{"compound": "Li7NbAs4", "space_group": "C2/c", "method": "DFT-PBEsol", "volume [Å³ per atom]": 18.4}
{"compound": "ZrTiO4", "space_group": "I-4m2", "system": "+1% biaxial strain in the (001) plane", "method": "rigid-ion Morse (force field)", "volume [Å³ per atom]": 13.1}
{"compound": "NbZrSc4Ba2O12", "space_group": "#6", "method": "MACE-MPA-0 (machine-learned potential)", "volume [Å³ per atom]": 13.0}
{"compound": "InScYN3", "space_group": "#44", "system": "-0.8% (001) biaxial strain", "method": "PET-OMAD-S (machine-learned potential)", "volume [Å³ per atom]": 12.6}
{"compound": "Sn3SiO8", "space_group": "#65", "method": "CHGNet 0.3.0 (machine-learned potential)", "volume [Å³ per atom]": 11.4}
{"compound": "ScCu2InO4", "space_group": "P-3m1", "system": "-3% biaxial strain in the (0001) plane", "method": "DFT-PBEsol", "volume [Å³ per atom]": 12.5}
{"compound": "HfZrPbBaO6", "space_group": "#47", "method": "DFT-PBEsol", "volume [Å³ per atom]": 14.3}
{"compound": "BiSbS2I2", "space_group": "#31", "method": "DFT (LDA)", "volume [Å³ per atom]": 28.0}